Simulation summary

compound, system, method, remark, result
gas-phase reaction Fe(iPr-amd)2 + NH3 → Fe(NH2)(iPr-amd) + HiPr-amd, "iPr-amd: N,N'-diisopropylacetamidinato", PBE0-D3(BJ), not checked against measurements, reaction enthalpy ΔHr at T = 298 K 85.9 kJ mol⁻¹; entropy of reaction at 298 K and 1 bar 72 J/(mol K)
gas-phase reaction ZrCl4 + H2S → ZrCl3(SH) + HCl, -, ωB97M(2)//PBE0-D3(BJ), not checked against measurements, reaction enthalpy ΔHr at T = 298 K 65.0 kJ mol⁻¹
gas-phase reaction IrF5 → IrF4 + F, -, ωB97M-V//PBE0-D3(BJ), not checked against measurements, reaction enthalpy ΔrH at T = 298 K 170.6 kJ mol⁻¹
gas-phase reaction AlEt3 + HF → AlEt2F + C2H6, -, r2SCAN-D4//PBE0-D3(BJ), -, reaction enthalpy ΔHr at T = 298 K -208.4 kJ mol⁻¹
gas-phase ligand exchange Ir(MeCp)(chd) + AlH3 → IrH(chd) + AlH2(MeCp), "chd: 1,3-cyclohexadiene", PBE0-D3(BJ)//ωB97X-D3(BJ), not checked against measurements, enthalpy change of the reaction at 298 K 152.8 kJ mol⁻¹
gas-phase reaction GaH2(SiMe3) → GaH + SiHMe3, -, PBE0-D3(BJ), not checked against measurements, reaction enthalpy ΔHr at T = 298 K 71.3 kJ mol⁻¹; entropy of reaction at 298 K and 1 bar 116 J/(mol K)
gas-phase reaction WO2Br → WOBr + O, -, r2SCAN+rVV10//PBE0-D3(BJ), not checked against measurements, reaction enthalpy ΔrH at T = 298 K 702.6 kJ mol⁻¹
gas-phase ligand-exchange reaction MoO2I2 + AlH(CH3)2 → MoH(O)2I + Al(CH3)2I, -, ωB97M-V//ωB97X-D3(BJ), not checked against measurements, enthalpy change of the reaction at 298 K -35.9 kJ mol⁻¹; Gibbs free energy of reaction at 100 °C and 1 bar -40.2 kJ mol⁻¹; Gibbs free energy of reaction at 200 °C and 1 bar -41.5 kJ mol⁻¹; Gibbs free energy of reaction at 300 °C and 1 bar -42.8 kJ mol⁻¹; Gibbs free energy of reaction at 400 °C and 1 bar -44.2 kJ mol⁻¹
gas-phase reaction SiH3Br → SiH2Br + H, -, rev-vdW-DF2//PBE0-D3(BJ), not checked against measurements, reaction enthalpy ΔrH at T = 298 K 368.2 kJ mol⁻¹
gas-phase reaction TiCl3(NEt2) → TiCl3(NHEt) + C2H4, -, CCSD(T)//PBE0-D3(BJ), not checked against measurements, reaction enthalpy ΔHr at T = 298 K 89.1 kJ mol⁻¹
gas-phase reaction Al(N(CH3)2)2(acac) → Al(CH3C(O)CHC(CH2)O)(N(CH3)2) + HN(CH3)2, acac: acetylacetonate, ωB97M(2)//PBE0-D3(BJ), not checked against measurements, reaction enthalpy ΔrH at T = 298 K 176.7 kJ mol⁻¹
gas-phase reaction cyclo[C(CH2CH3)(SiI3)CHCHCHCH] → cyclo[C(CH2CH3)(SiI2)CHCHCHCH] + I, -, CCSD(T)//PBE0-D3(BJ), not checked against measurements, reaction enthalpy ΔrH at T = 298 K 292.5 kJ mol⁻¹
silyl-transfer reaction SiH3N(CH3)2 + SiH2Cl2 → CH3N(CH3)SiH2SiHCl2 + H2 in the gas phase, -, r2SCAN-D4//ωB97X-D3(BJ), not checked against measurements, enthalpy change of the reaction at 298 K 3.0 kJ mol⁻¹
gas-phase reaction CF2CO → CF2 + CO, -, r2SCAN+rVV10//PBE0-D3(BJ), not checked against measurements, reaction enthalpy ΔrH at T = 298 K 51.6 kJ mol⁻¹
gas-phase ligand-exchange reaction MoF6 + AlH(CH3)2 → MoHF5 + Al(CH3)2F, -, r2SCAN-D4//ωB97X-D3(BJ), not checked against measurements, enthalpy change of the reaction at 298 K -57.8 kJ mol⁻¹
the gas-phase protolysis Ir(MeCp)(chd) + HCl → Ir(chd)Cl + MeCpH, "MeCpH: 1-methylcyclopentadiene, chd: 1,3-cyclohexadiene", ωB97M-V//ωB97X-D3(BJ), this method missed its lab check on transition metals' reaction enthalpies, enthalpy change of the reaction at 298 K 109.7 kJ mol⁻¹; Gibbs free energy of reaction at 100 °C and 1 bar 89.7 kJ mol⁻¹; Gibbs free energy of reaction at 200 °C and 1 bar 84.6 kJ mol⁻¹; Gibbs free energy of reaction at 300 °C and 1 bar 79.7 kJ mol⁻¹; Gibbs free energy of reaction at 400 °C and 1 bar 74.9 kJ mol⁻¹
silyl-transfer reaction RhCl(PF3)2 + SiH2Cl2 → Rh(SiHCl2)(PF3)2 + HCl in the gas phase, -, PBE0-D3(BJ)//ωB97X-D3(BJ), not checked against measurements, enthalpy change of the reaction at 298 K 16.5 kJ mol⁻¹
gas-phase reaction Al(N(CH3)2)(CH3)2 → Al(CH3N)(CH3)2 + CH3, -, r2SCAN-D4//PBE0-D3(BJ), not checked against measurements, reaction enthalpy ΔrH at T = 298 K 326.6 kJ mol⁻¹
gas-phase ligand-exchange reaction IrF6 + AlI3 → IrF5I + AlFI2, -, r2SCAN-D4//ωB97X-D3(BJ), not checked against measurements; strong spin-orbit coupling is left out, enthalpy change of the reaction at 298 K -102.1 kJ mol⁻¹
the gas-phase reaction Rh(cod)Cp → Rh(cyclo[CH2CH2CHCHCH2CHCHCH])Cp + H, "cod: 1,5-cyclooctadiene", r2SCAN-D4//PBE0-D3(BJ), not checked against measurements, reaction enthalpy ΔrH at T = 298 K 350.2 kJ mol⁻¹
gas-phase insertion Pt(CH3)2(cod) + SiCl2 → Pt(SiCl2CH3)(CH3)(cod), "cod: 1,5-cyclooctadiene", ωB97M-V//ωB97X-D3(BJ), this method missed its lab check on transition metals' reaction enthalpies, enthalpy change of the reaction at 298 K -269.2 kJ mol⁻¹; Gibbs free energy of reaction at 100 °C and 1 bar -203.3 kJ mol⁻¹; Gibbs free energy of reaction at 200 °C and 1 bar -185.0 kJ mol⁻¹; Gibbs free energy of reaction at 300 °C and 1 bar -166.8 kJ mol⁻¹; Gibbs free energy of reaction at 400 °C and 1 bar -148.7 kJ mol⁻¹
gas-phase reaction CHCCHCHCCH → CHCCHCHCC + H, -, r2SCAN-D4//PBE0-D3(BJ), not checked against measurements, reaction enthalpy ΔrH at T = 298 K 509.5 kJ mol⁻¹
gas-phase reaction AlH2(CH3) → AlH(CH3) + H, -, r2SCAN+rVV10//PBE0-D3(BJ), not checked against measurements, reaction enthalpy ΔrH at T = 298 K 337.7 kJ mol⁻¹
gas-phase reaction SiBr4 → SiBr3 + Br, -, r2SCAN-D4//PBE0-D3(BJ), -, reaction enthalpy ΔrH at T = 298 K 351.8 kJ mol⁻¹
gas-phase reaction PH2(tBu) + NH3 → PH2(NH2) + isobutane, -, ωB97M(2)//PBE0-D3(BJ), not checked against measurements, reaction enthalpy ΔHr at T = 298 K 3.2 kJ mol⁻¹
vapor-phase conversion of RuCl2(CO)2 into RuHCl3(CO)2 via HCl oxidative addition, -, r2SCAN-D4//ωB97X-D3(BJ), the same calculation in ωB97M-V missed its lab check on transition metals' reaction enthalpies, enthalpy change of the reaction at 298 K 52.9 kJ mol⁻¹
gas-phase reaction Al(C2H5)2Cl → Al(C2H5) + CH3CH2Cl, -, rev-vdW-DF2//PBE0-D3(BJ), not checked against measurements, reaction enthalpy ΔrH at T = 298 K 303.1 kJ mol⁻¹
gas-phase reaction Al(CH3CH(CH3)O)(CH3)2 + HOSiH2OSiH2OH → Al(OSiH2OSiH2OH)(CH3CH(CH3)O)(CH3) + CH4, second reactant: a molecular model of a pair of neighbouring silanols; surface modeled: silica, PW6B95-D3(BJ)//ωB97X-D3(BJ), "not checked against measurements; the new group bends back onto the metal, which a surface may not allow", enthalpy change of the reaction at 298 K -237.2 kJ mol⁻¹
the gas-phase reaction Al(CH3CH(CH2)CH3)Br2 → Al(CH3)Br2 + CH3CHCH2, -, rev-vdW-DF2//PBE0-D3(BJ), not checked against measurements, reaction enthalpy ΔrH at T = 298 K 75.8 kJ mol⁻¹
gas-phase reaction cyclo[C(CH2CH3)CH2CH2CHCHCH] → cyclo[C(CH2)CH2CH2CHCHCH] + CH3, -, PBE0-D3(BJ), -, reaction enthalpy ΔrH at T = 298 K 273.5 kJ mol⁻¹; entropy of reaction at 298 K and 1 bar 167 J/(mol K)
gas-phase reaction Si(CH3)3(N(CH3)2) + cyclo[OSiH2OSiH2OSiH2OSiH2] → Si(CH3)3(OSiH2OSiH2OSiH2OSiH2N(CH3)2), second reactant: a molecular model of a siloxane ring of four Si; surface modeled: silica, PBE0-D3(BJ)//ωB97X-D3(BJ), not checked against measurements, enthalpy change of the reaction at 298 K -37.2 kJ mol⁻¹
gas-phase reaction Hf(MeCp)2(CH3)2 + B(OH)(OSiH3)2 → Hf(OB(OSiH3)2)(MeCp)2(CH3) + CH4, second reactant: a molecular model of boron's hydroxyl; surface modeled: silica, r2SCAN-D4//ωB97X-D3(BJ), not checked against measurements, enthalpy change of the reaction at 298 K -198.5 kJ mol⁻¹